According to r²SCAN, ThNaKF6 (01-11) (space group #147) (F termination above KF2, from the bulk band edges) has an IP of 8.96 eV. At the HSE level, the (110) surface of K3LiP2O7 (space group C2221) (ending in O over Li and O, from the bulk band edges) shows an IP of 6.91 eV. According to HSE, In2CuAsTe2 (001) (space group #119) (a half-occupied layer of Cu termination above Te, from the bulk band edges) has an IP of 5.06 eV. At the HSE level, a (101) slab of pekovite (SrSi2B2O8) (a half-occupied layer of O termination above Sr, from the bulk band edges) shows an IP of 7.83 eV. According to HSE, GaInCu2Te2Se2 (20-1) (space group #5) (Te termination above CuGa, from the bulk band edges) has an IP of 5.30 eV. According to HSE, Zn7MgO8 (10-10) (space group #156) (Zn2O2 termination above Zn2O2 and Zn2O2, from the bulk band edges) has an IP of 7.13 eV. At the r²SCAN+rVV10 level, ZrSr2Te4 (010) (space group #55) (Sr termination above Te, from the bulk band edges) shows an IP of 4.71 eV. According to r²SCAN+U, CrCaF6 (0001) (space group #148) (a half-occupied layer of Ca termination above 3 F, from the bulk band edges) has an IP of 8.74 eV.